1. ZrNF [P21/c]: r2SCAN+rVV10 formation energy per atom -2.89 eV per atom